Relaxed structures from a DFT study of the ligand transfer F* + TiCl4 → Cl* + TiFCl3, which hands Cl to a top Zr atom (originally bonded to 6 F) on amorphous ZrF4

They can include metastable forms and reference structures, such as a clean host or a free molecule. Learned potentials proposed many of the starting structures, and made any amorphous part.

A slab (Cl4F84TiZr21), relaxed in r2SCAN+rVV10 with the first 29 atoms held:
110
Lattice="11.8 0 0 0 11.8 0 0 0 27.5" pbc="T T F"
F 5.17 3.667 6
F 0.532 4.225 6.299
F 5.885 0.834 6.603
F 3.021 1.759 6.646
F 0.841 9.251 6.901
F 9.832 0.775 7.142
Zr 4.769 2.257 7.186
F 8.232 7.753 7.41
F 10.081 3.403 7.685
F 5.358 6.38 7.696
F 0.776 6.566 7.722
Zr 11.765 4.638 8.037
F 10.121 5.927 7.964
F 6.467 2.883 8.49
F 3.026 7.664 8.563
Zr 1.106 8.451 8.568
F 0.235 2.608 8.72
F 3.941 3.478 8.74
F 10.767 8.273 8.673
F 2.725 10.107 8.707
Zr 10.246 1.605 8.766
F 4.37 0.72 8.857
F 1.751 4.505 8.991
F 11.655 0.06 9.06
Zr 8.93 7.241 9.077
F 4.989 9.115 9.229
Zr 4.928 7.051 9.395
F 8.822 0.213 9.552
F 8.221 5.291 9.582
F 6.933 7.457 9.734
F 8.897 2.819 9.784
F 8.555 9.287 9.773
Zr 4.128 10.892 9.967
F 11.136 4.892 10.097
F 5.767 5.2 10.095
F 3.42 5.91 10.126
F 0.645 9.707 10.079
F 6.309 10.947 10.058
F 0.785 7.116 10.25
Zr 7.019 3.526 10.329
Zr 3.116 3.914 10.604
F 2.257 11.652 10.562
F 2.138 2.3 10.697
F 10.88 1.413 10.859
F 5.006 3.034 10.913
F 9.996 7.094 10.887
F 7.036 1.68 11.022
Zr 8.118 10.826 11.077
Zr 0.3 11.559 11.115
F 10.28 10.605 11.163
F 3.542 9.506 11.372
F 1.424 4.786 11.489
F 4.965 7.463 11.492
F 4.486 0.232 11.639
Zr 11.636 6.087 11.779
F 7.704 4.133 12.11
F 2.43 7.251 12.284
F 8.309 9.24 12.343
F 8.881 0.399 12.364
F 3.87 4.654 12.404
F 10.044 5.094 12.543
F 0.76 10.155 12.508
F 6.592 11.031 12.52
F 0.824 0.931 12.665
F 11.635 7.836 12.828
F 8.048 6.697 13.045
Zr 3.894 8.213 13.126
F 2.245 3.071 13.515
F 0.494 5.488 13.63
F 6.009 8.358 13.61
F 4.365 10.184 13.64
Zr 5.242 0.343 13.718
F 5.003 2.415 13.675
F 3.205 0.641 13.944
F 9.087 2.738 13.878
F 6.185 4.747 13.946
F 10.574 10.921 13.94
Zr 8.307 4.804 14.095
F 7.141 1.106 14.17
F 4.219 6.566 14.184
F 2.233 8.797 14.297
Zr 7.927 8.403 14.371
Zr 9.206 0.693 14.472
Zr 4.098 4.193 14.492
F 9.959 8.504 14.547
Zr 0.172 9.386 14.464
F 8.22 10.572 14.555
F 11.154 1.419 14.682
Zr 1.507 1.535 14.765
F 1.191 11.189 14.751
F 10.243 5.107 15.026
F 2.388 5.197 15.144
F 8.142 6.552 15.341
F 0.365 7.386 15.401
F 5.265 11.715 15.537
F 3.258 2.657 15.595
F 0.583 3.39 15.563
F 7.887 3.98 15.734
Zr 0.383 5.379 15.709
F 7.09 8.776 16.011
F 4.861 4.645 16.141
F 8.99 0.788 16.321
F 11.559 9.737 16.264
F 1.479 1.131 16.598
F 1.478 5.779 17.385
Cl 10.656 5.369 17.799
Cl 1.217 8.273 18.996
Ti 0.63 6.198 19.214
Cl 2.181 4.995 20.136
Cl 10.986 6.321 20.845

A slab (Cl4F84TiZr21), relaxed in r2SCAN+rVV10 with the first 29 atoms held:
110
Lattice="11.8 0 0 0 11.8 0 0 0 27.5" pbc="T T F"
F 5.17 3.667 6
F 0.532 4.225 6.299
F 5.885 0.834 6.603
F 3.021 1.759 6.646
F 0.841 9.251 6.901
F 9.832 0.775 7.142
Zr 4.769 2.257 7.186
F 8.232 7.753 7.41
F 10.081 3.403 7.685
F 5.358 6.38 7.696
F 0.776 6.566 7.722
Zr 11.765 4.638 8.037
F 10.121 5.927 7.964
F 6.467 2.883 8.49
F 3.026 7.664 8.563
Zr 1.106 8.451 8.568
F 0.235 2.608 8.72
F 3.941 3.478 8.74
F 10.767 8.273 8.673
F 2.725 10.107 8.707
Zr 10.246 1.605 8.766
F 4.37 0.72 8.857
F 1.751 4.505 8.991
F 11.655 0.06 9.06
Zr 8.93 7.241 9.077
F 4.989 9.115 9.229
Zr 4.928 7.051 9.395
F 8.822 0.213 9.552
F 8.221 5.291 9.582
F 6.933 7.456 9.735
F 8.898 2.819 9.784
F 8.554 9.287 9.774
Zr 4.128 10.893 9.967
F 11.137 4.893 10.096
F 5.766 5.199 10.095
F 3.42 5.909 10.124
F 0.645 9.707 10.079
F 6.309 10.947 10.058
F 0.785 7.116 10.249
Zr 7.02 3.526 10.329
Zr 3.116 3.914 10.604
F 2.257 11.651 10.563
F 2.14 2.299 10.695
F 10.88 1.413 10.859
F 5.007 3.033 10.913
F 9.996 7.094 10.887
F 7.038 1.679 11.023
Zr 8.117 10.827 11.077
Zr 0.3 11.559 11.114
F 10.28 10.606 11.163
F 3.545 9.508 11.376
F 1.425 4.785 11.488
F 4.961 7.461 11.491
F 4.486 0.232 11.639
Zr 11.636 6.087 11.779
F 7.701 4.136 12.111
F 2.428 7.252 12.284
F 8.311 9.242 12.345
F 8.882 0.399 12.365
F 3.873 4.656 12.403
F 10.048 5.089 12.538
F 0.756 10.156 12.509
F 6.591 11.031 12.52
F 0.824 0.932 12.663
F 11.63 7.835 12.83
F 8.058 6.7 13.047
Zr 3.893 8.213 13.127
F 2.252 3.071 13.511
F 0.495 5.488 13.628
F 6.011 8.356 13.6
F 4.368 10.183 13.647
Zr 5.241 0.343 13.719
F 5.002 2.415 13.675
F 3.204 0.64 13.941
F 9.085 2.741 13.881
F 10.572 10.92 13.948
F 6.185 4.747 13.951
Zr 8.306 4.807 14.098
F 7.14 1.107 14.169
F 4.217 6.566 14.183
F 2.231 8.797 14.297
Zr 7.923 8.406 14.372
Zr 9.204 0.695 14.472
Zr 4.097 4.191 14.491
Zr 0.169 9.386 14.468
F 9.956 8.507 14.556
F 8.216 10.575 14.555
F 11.152 1.42 14.678
Zr 1.506 1.535 14.763
F 1.19 11.19 14.751
F 10.238 5.129 15.024
F 2.387 5.196 15.143
F 8.127 6.557 15.345
F 0.359 7.385 15.4
F 0.581 3.39 15.547
F 5.261 11.728 15.541
F 3.256 2.656 15.594
F 7.894 3.985 15.74
Zr 0.384 5.379 15.707
F 7.074 8.785 16.005
F 4.853 4.646 16.143
F 8.99 0.79 16.322
F 11.573 9.732 16.272
F 1.47 1.136 16.597
F 1.475 5.794 17.379
Cl 10.672 5.279 17.807
Ti 0.645 6.058 19.246
Cl 1.211 8.148 19.17
Cl 2.219 4.8 20.05
Cl 11.022 6.055 20.901

A slab (Cl4F84TiZr21), relaxed in r2SCAN+rVV10 with the first 29 atoms held:
110
Lattice="11.8 0 0 0 11.8 0 0 0 27.5" pbc="T T F"
F 5.17 3.667 6
F 0.532 4.225 6.299
F 5.885 0.834 6.603
F 3.021 1.759 6.646
F 0.841 9.251 6.901
F 9.832 0.775 7.142
Zr 4.769 2.257 7.186
F 8.232 7.753 7.41
F 10.081 3.403 7.685
F 5.358 6.38 7.696
F 0.776 6.566 7.722
Zr 11.765 4.638 8.037
F 10.121 5.927 7.964
F 6.467 2.883 8.49
F 3.026 7.664 8.563
Zr 1.106 8.451 8.568
F 0.235 2.608 8.72
F 3.941 3.478 8.74
F 10.767 8.273 8.673
F 2.725 10.107 8.707
Zr 10.246 1.605 8.766
F 4.37 0.72 8.857
F 1.751 4.505 8.991
F 11.655 0.06 9.06
Zr 8.93 7.241 9.077
F 4.989 9.115 9.229
Zr 4.928 7.051 9.395
F 8.822 0.213 9.552
F 8.221 5.291 9.582
F 6.936 7.458 9.726
F 8.9 2.825 9.795
F 8.562 9.286 9.755
Zr 4.134 10.892 9.967
F 11.135 4.882 10.096
F 5.771 5.2 10.093
F 3.425 5.904 10.126
F 0.649 9.708 10.078
F 6.316 10.944 10.053
F 0.793 7.106 10.249
Zr 7.019 3.528 10.337
Zr 3.103 3.906 10.588
F 2.262 11.654 10.563
F 2.116 2.298 10.678
F 10.881 1.416 10.858
F 4.992 3.032 10.899
F 9.986 7.104 10.89
F 7.033 1.685 11.024
Zr 8.126 10.809 11.074
Zr 0.306 11.566 11.113
F 10.293 10.6 11.153
F 3.563 9.514 11.381
F 1.434 4.787 11.501
F 5 7.479 11.484
F 4.495 0.235 11.634
Zr 11.621 6.084 11.775
F 7.602 4.116 12.175
F 2.49 7.245 12.301
F 8.329 9.205 12.322
F 8.889 0.376 12.362
F 3.903 4.678 12.375
F 9.98 5.114 12.516
F 0.79 10.179 12.502
F 6.608 11.025 12.511
F 0.821 0.956 12.667
F 11.679 7.855 12.772
F 7.923 6.626 13.069
Zr 3.941 8.231 13.131
F 2.374 3.054 13.475
F 5.022 2.413 13.603
F 0.389 5.491 13.612
F 6.051 8.416 13.608
F 4.396 10.211 13.644
Zr 5.262 0.352 13.712
F 9.106 2.673 13.839
F 10.593 10.903 13.919
F 3.22 0.654 13.96
F 6.107 4.686 14.129
Zr 8.371 4.739 14.128
F 4.335 6.563 14.134
F 7.163 1.077 14.178
F 2.283 8.856 14.252
Zr 4.076 4.211 14.398
Zr 7.975 8.347 14.35
Zr 0.214 9.367 14.45
Zr 9.226 0.647 14.475
F 10.012 8.468 14.49
F 8.242 10.517 14.546
F 11.172 1.385 14.737
Zr 1.517 1.534 14.756
F 1.193 11.202 14.756
F 2.411 5.267 14.9
F 10.264 4.831 15.009
F 8.349 6.498 15.323
F 0.519 7.392 15.331
F 0.68 3.372 15.477
F 5.264 11.764 15.543
F 3.389 2.746 15.588
F 7.867 3.879 15.725
Zr 0.395 5.387 15.747
F 7.15 8.671 16.004
F 11.567 9.712 16.239
F 8.984 0.735 16.32
F 4.569 4.922 16.287
F 1.64 1.135 16.578
Cl 3.927 8.129 16.941
F 11.075 5.79 17.204
Cl 2.037 5.232 17.729
Ti 4.375 6.176 17.799
Cl 6.55 6.139 17.918
Cl 4.017 6.289 19.947

A slab (ClF83Zr21), relaxed in r2SCAN+rVV10 with the first 29 atoms held:
105
Lattice="11.8 0 0 0 11.8 0 0 0 27.5" pbc="T T F"
F 5.17 3.667 6
F 0.532 4.225 6.299
F 5.885 0.834 6.603
F 3.021 1.759 6.646
F 0.841 9.251 6.901
F 9.832 0.775 7.142
Zr 4.769 2.257 7.186
F 8.232 7.753 7.41
F 10.081 3.403 7.685
F 5.358 6.38 7.696
F 0.776 6.566 7.722
Zr 11.765 4.638 8.037
F 10.121 5.927 7.964
F 6.467 2.883 8.49
F 3.026 7.664 8.563
Zr 1.106 8.451 8.568
F 0.235 2.608 8.72
F 3.941 3.478 8.74
F 10.767 8.273 8.673
F 2.725 10.107 8.707
Zr 10.246 1.605 8.766
F 4.37 0.72 8.857
F 1.751 4.505 8.991
F 11.655 0.06 9.06
Zr 8.93 7.241 9.077
F 4.989 9.115 9.229
Zr 4.928 7.051 9.395
F 8.822 0.213 9.552
F 8.221 5.291 9.582
F 6.933 7.457 9.733
F 8.897 2.819 9.781
F 8.557 9.286 9.775
Zr 4.128 10.893 9.966
F 11.125 4.883 10.106
F 5.766 5.199 10.097
F 3.421 5.911 10.122
F 0.644 9.707 10.078
F 6.31 10.947 10.055
F 0.779 7.113 10.243
Zr 7.021 3.526 10.33
Zr 3.121 3.915 10.603
F 2.257 11.65 10.563
F 2.15 2.296 10.699
F 10.878 1.413 10.859
F 5.012 3.03 10.914
F 9.986 7.079 10.892
F 7.041 1.68 11.026
Zr 8.117 10.826 11.078
Zr 0.3 11.561 11.115
F 10.28 10.605 11.164
F 3.548 9.51 11.377
F 1.428 4.783 11.468
F 4.967 7.464 11.495
F 4.487 0.239 11.633
Zr 11.64 6.087 11.778
F 7.723 4.133 12.108
F 2.427 7.267 12.261
F 8.292 9.235 12.344
F 8.883 0.397 12.366
F 3.883 4.662 12.394
F 0.762 10.163 12.506
F 6.589 11.035 12.517
F 10.06 5.12 12.628
F 0.826 0.948 12.659
F 11.628 7.843 12.814
F 8.039 6.698 13.048
Zr 3.89 8.212 13.124
F 2.281 3.118 13.517
F 0.554 5.498 13.592
F 5.985 8.314 13.644
F 4.38 10.183 13.636
Zr 5.238 0.353 13.713
F 5.002 2.432 13.689
F 3.201 0.654 13.921
F 9.089 2.744 13.898
F 6.174 4.77 13.923
F 10.561 10.893 13.944
Zr 8.281 4.8 14.108
F 7.137 1.111 14.159
F 4.139 6.531 14.184
F 2.243 8.81 14.285
Zr 7.923 8.397 14.374
Zr 9.198 0.684 14.477
Zr 4.074 4.198 14.492
Zr 0.171 9.379 14.464
F 9.954 8.481 14.557
F 8.206 10.565 14.55
F 11.14 1.38 14.674
F 1.188 11.189 14.744
Zr 1.5 1.538 14.757
F 10.225 5.112 15.17
F 8.12 6.539 15.345
F 0.548 3.37 15.435
F 2.385 5.2 15.372
F 0.405 7.375 15.366
F 5.254 11.733 15.532
F 3.24 2.653 15.596
F 7.832 3.958 15.726
Zr 0.368 5.364 15.693
F 7.093 8.773 16.015
F 4.888 4.6 16.127
F 8.968 0.774 16.322
F 11.578 9.712 16.268
F 1.446 1.139 16.585
Cl 0.276 5.502 18.005

A slab (Cl4F84TiZr21), relaxed in r2SCAN+rVV10 with the first 29 atoms held:
110
Lattice="11.8 0 0 0 11.8 0 0 0 27.5" pbc="T T F"
F 5.17 3.667 6
F 0.532 4.225 6.299
F 5.885 0.834 6.603
F 3.021 1.759 6.646
F 0.841 9.251 6.901
F 9.832 0.775 7.142
Zr 4.769 2.257 7.186
F 8.232 7.753 7.41
F 10.081 3.403 7.685
F 5.358 6.38 7.696
F 0.776 6.566 7.722
Zr 11.765 4.638 8.037
F 10.121 5.927 7.964
F 6.467 2.883 8.49
F 3.026 7.664 8.563
Zr 1.106 8.451 8.568
F 0.235 2.608 8.72
F 3.941 3.478 8.74
F 10.767 8.273 8.673
F 2.725 10.107 8.707
Zr 10.246 1.605 8.766
F 4.37 0.72 8.857
F 1.751 4.505 8.991
F 11.655 0.06 9.06
Zr 8.93 7.241 9.077
F 4.989 9.115 9.229
Zr 4.928 7.051 9.395
F 8.822 0.213 9.552
F 8.221 5.291 9.582
F 6.929 7.46 9.74
F 8.902 2.82 9.776
F 8.549 9.294 9.782
Zr 4.117 10.895 9.962
F 11.185 4.895 10.099
F 5.775 5.219 10.12
F 3.416 5.919 10.135
F 0.639 9.697 10.1
F 6.295 10.951 10.055
F 0.794 7.107 10.237
Zr 7.031 3.533 10.334
F 2.224 11.665 10.537
Zr 3.119 3.917 10.573
F 2.169 2.299 10.79
F 10.873 1.402 10.86
F 5.02 3.054 10.872
F 10.008 7.047 10.872
F 7.041 1.679 11.004
Zr 8.096 10.842 11.084
Zr 0.28 11.542 11.112
F 10.259 10.6 11.179
F 3.461 9.508 11.344
F 1.441 4.739 11.519
F 4.906 7.496 11.487
F 4.439 0.227 11.622
Zr 11.689 6.094 11.824
F 7.804 4.093 12.109
F 2.333 7.282 12.259
F 8.198 9.235 12.33
F 8.864 0.408 12.386
F 3.829 4.623 12.392
F 10.129 5.025 12.538
F 6.563 11.106 12.513
F 0.808 0.984 12.649
F 0.743 10.211 12.563
F 11.565 7.884 12.785
F 8.165 6.669 13.026
Zr 3.802 8.26 13.097
F 5.055 2.422 13.412
F 5.923 8.293 13.627
F 4.342 10.189 13.585
Zr 5.199 0.404 13.707
F 6.168 4.875 13.723
F 0.583 5.548 13.672
F 2.646 2.974 13.921
F 10.494 10.888 13.939
F 3.164 0.616 13.961
F 9.064 2.763 14.045
Zr 8.386 4.842 14.082
F 4.094 6.555 14.102
F 7.117 1.133 14.243
F 2.17 8.818 14.299
Zr 4.295 4.331 14.427
Zr 7.832 8.398 14.377
Zr 9.128 0.643 14.522
F 9.845 8.503 14.527
Zr 0.075 9.347 14.497
F 8.115 10.556 14.527
F 11.082 1.344 14.746
Zr 1.387 1.5 14.709
F 1.088 11.223 14.864
F 10.11 5.257 15.016
F 0.586 3.359 15.263
F 2.584 4.968 15.336
F 7.897 6.517 15.311
F 0.171 7.401 15.301
F 5.234 11.701 15.505
F 7.49 3.986 15.65
F 4.798 2.961 15.798
Zr 0.506 5.407 15.87
F 5.197 5.279 16.039
F 7.058 8.794 16.036
F 11.43 9.733 16.275
F 9.066 0.537 16.377
F 2.117 1.432 16.427
F 11.216 4.669 17.209
Ti 5.999 3.969 17.344
Cl 1.726 6.49 17.584
Cl 6.803 1.996 17.817
Cl 7.327 5.358 18.356
Cl 4.253 4.022 18.638

A slab (Cl4F84TiZr21), relaxed in r2SCAN+rVV10 with the first 29 atoms held:
110
Lattice="11.8 0 0 0 11.8 0 0 0 27.5" pbc="T T F"
F 5.17 3.667 6
F 0.532 4.225 6.299
F 5.885 0.834 6.603
F 3.021 1.759 6.646
F 0.841 9.251 6.901
F 9.832 0.775 7.142
Zr 4.769 2.257 7.186
F 8.232 7.753 7.41
F 10.081 3.403 7.685
F 5.358 6.38 7.696
F 0.776 6.566 7.722
Zr 11.765 4.638 8.037
F 10.121 5.927 7.964
F 6.467 2.883 8.49
F 3.026 7.664 8.563
Zr 1.106 8.451 8.568
F 0.235 2.608 8.72
F 3.941 3.478 8.74
F 10.767 8.273 8.673
F 2.725 10.107 8.707
Zr 10.246 1.605 8.766
F 4.37 0.72 8.857
F 1.751 4.505 8.991
F 11.655 0.06 9.06
Zr 8.93 7.241 9.077
F 4.989 9.115 9.229
Zr 4.928 7.051 9.395
F 8.822 0.213 9.552
F 8.221 5.291 9.582
F 6.935 7.457 9.733
F 8.896 2.819 9.78
F 8.557 9.288 9.772
Zr 4.132 10.893 9.965
F 11.128 4.888 10.109
F 5.77 5.195 10.095
F 3.421 5.902 10.11
F 0.646 9.71 10.077
F 6.313 10.944 10.054
Zr 7.017 3.523 10.329
F 0.784 7.119 10.253
Zr 3.118 3.912 10.615
F 2.263 11.651 10.567
F 2.135 2.298 10.662
F 10.875 1.415 10.857
F 5.008 3.024 10.919
F 9.986 7.092 10.894
F 7.044 1.673 11.023
Zr 8.122 10.827 11.075
Zr 0.304 11.566 11.107
F 10.288 10.609 11.158
F 3.555 9.508 11.374
F 1.432 4.793 11.483
F 4.972 7.454 11.483
F 4.496 0.234 11.636
Zr 11.633 6.09 11.781
F 7.718 4.11 12.112
F 2.448 7.257 12.292
F 8.338 9.232 12.338
F 8.895 0.379 12.383
F 3.919 4.708 12.38
F 0.771 10.177 12.503
F 6.607 11.035 12.516
F 10.028 5.13 12.605
F 0.818 0.962 12.653
F 11.638 7.86 12.81
F 8.003 6.672 13.048
Zr 3.921 8.217 13.12
F 2.37 3.077 13.418
F 0.48 5.501 13.602
F 6.035 8.363 13.564
F 4.405 10.19 13.634
Zr 5.242 0.35 13.72
F 5.026 2.424 13.701
F 3.206 0.642 13.931
F 9.06 2.704 13.9
F 6.195 4.756 13.945
F 10.561 10.858 13.968
Zr 8.302 4.755 14.107
F 7.147 1.071 14.197
F 4.229 6.574 14.198
Zr 7.953 8.368 14.337
F 2.287 8.862 14.266
Zr 9.203 0.647 14.492
Zr 4.071 4.213 14.469
Zr 0.213 9.371 14.458
F 9.991 8.458 14.59
F 8.207 10.512 14.575
F 11.12 1.361 14.673
Zr 1.502 1.566 14.718
F 1.178 11.202 14.747
F 10.24 4.906 15.132
F 0.555 3.4 15.234
F 2.368 5.233 15.174
F 8.272 6.522 15.334
F 0.56 7.368 15.331
F 5.24 11.736 15.544
F 3.21 2.679 15.571
F 7.833 3.955 15.749
Zr 0.347 5.377 15.721
F 7.04 8.652 15.962
F 4.849 4.62 16.128
F 8.986 0.698 16.347
F 11.664 9.653 16.287
F 1.396 1.2 16.555
F 10.626 6.532 17.018
Cl 1.075 4.872 17.896
Cl 9.165 9.196 18.202
Ti 9.575 7.092 18.405
Cl 7.747 5.962 18.469
Cl 10.66 6.768 20.239
